compound	space group	case	theory	WF [eV]
Sc2Hf2N3 (101) surface	C2/m	-	r²SCAN	2.58
Er2Co2Sn (061) surface	Cmmm	-	r²SCAN	3.63
CePd2Sn3	Pbcm	(101) surface	r²SCAN	3.95
Y2Rh3Al (01-12) surface	R-3m	-	r2SCAN+rVV10	3.72
NbFeSb (110) surface	F-43m	spin polarisation off	r2SCAN+rVV10	4.20
Pt2Cu13 (1-21) surface	P-1	-	r²SCAN	4.93
Mn5Si3-type Zr5Si3 (11-22) surface	P6_3/mcm	-	GGA-PBEsol	3.70
La5Au2As (100) surface	Pbam	-	r2SCAN+rVV10	2.76
Ni3SiB	C2/m	(31-1) surface, no spin	r²SCAN	5.05
RhPd2 (103) surface	I4/mmm	-	RPBE	4.93
KSn3Te4 (010) surface	Cmmm	alternative slab cut	GGA-PBEsol	4.38
Hf2TaC2 (010) surface	C2/c	-	r²SCAN	2.73